Simulation summary

Crystal & System & Method & Remark & ¹⁷O quadrupole coupling C_Q (eQV_zz/h) [MHz] \\
\hline
amorphous InGaZnO4 (cooled at 3 K/ps) & O atom (bonded to 2 In and 1 Ga; 2.91 Å from the defect) at an O vacancy (charge 0; the missing O was bonded to 1 In, 1 Ga and 2 Zn; nearest metals Ga at 1.5 Å, Zn at 1.5 Å, In at 2.2 Å, Zn at 2.5 Å and Zn at 3.6 Å) & HSE06 on r²SCAN geometries & such values missed their lab check; a learned potential made the glass & 3.40 \\